- ZrCl₃ (zirconium(III) chloride) in P6₃/mcm: PET-OMat-S (machine-learned potential) (remark: doubtful: it includes the strain energy of another functional's geometry) ΔE_f -1.94 eV/atom; vs lab value: ZrCl3 (trigonal, P-3m1): formation enthalpy -714.2 kJ/mol, or -1.851 eV/atom (298 K)
- WTi₂VSe₈ in Cmm2: DFT-r2SCAN ΔE_f -0.80 eV/atom
- YLuAl₂O₆ in P2₁/c: DFT-r2SCAN ΔE_f -3.42 eV/atom
- Ti₂PtZn in P4/mmm: MACE-MPA-0 (machine-learned potential) ΔE_f -0.53 eV/atom
- NaInBr₄ in R3̄m: DFT-PBE ΔE_f -0.96 eV/atom
- GaAl₃As₄ in Amm2: DFT (LDA) (remark: doubtful: it includes the strain energy of another functional's geometry) ΔE_f -0.42 eV/atom
- BaSrHfTiO₆ in Pmmm: SevenNet-l3i5 (machine-learned potential) ΔE_f -3.23 eV/atom
- IrCo in R3̄m: DFT-PBE (remark: not the ground state) ΔE_f 0.04 eV/atom
- LiLaAu₄Ge₄ in P4mm: DFT-PBE (remark: doubtful: it includes the strain energy of another functional's geometry) ΔE_f -0.36 eV/atom
- MnMoPAs in P3m1: MACE-MPA-0 (machine-learned potential) (remark: not the ground state) ΔE_f -0.40 eV/atom
- NiCoSi in Pnma: PET-OMat-S (machine-learned potential) ΔE_f -0.50 eV/atom
- BaHfInSn₂ in Cmmm: PET-OMAD-S (machine-learned potential) ΔE_f -0.29 eV/atom
- NaYBi₆ in P4/mmm: DFT-PBE (remark: doubtful: it includes the strain energy of another functional's geometry) ΔE_f -0.24 eV/atom
- ZrSnS₄ in P4̄m2: MACE-MPA-0 (machine-learned potential) ΔE_f -0.73 eV/atom
- CoPt₃Al₆ in P3m1: DFT-r2SCAN (remark: doubtful: it includes the strain energy of another functional's geometry) ΔE_f -0.91 eV/atom
- SnPbGe2 in Pmm2: PET-OMat-S (machine-learned potential) ΔE_f 0.27 eV/atom
- Sc₄AlN₅ in C2/m: optB88-vdW (remark: doubtful: it includes the strain energy of another functional's geometry) ΔE_f -2.20 eV/atom
- Ir₂NiGe₂Si in P3m1: MACE-MPA-0 (machine-learned potential) ΔE_f -0.15 eV/atom
- KLuHf₂Se₆ in Amm2: DFT-PBE (remark: doubtful: it includes the strain energy of another functional's geometry) ΔE_f -1.19 eV/atom
- Au₂Ag₃In₃ in Pmm2: DFT-PBEsol ΔE_f -0.08 eV/atom
- SrCaHf2O6 in I-42m: SevenNet-l3i5 (machine-learned potential) ΔE_f -3.37 eV/atom
- W₂MoGeSi₅ in Cm: DFT-r2SCAN ΔE_f -0.27 eV/atom
- In3Na5O4 in P2: DFT-PBE ΔE_f -1.01 eV/atom
- TiSiC₂ in P3m1, P3m1 atomic arrangement with 38% mixed pairs: PET-OMAD-S (machine-learned potential) ΔE_f -0.10 eV/atom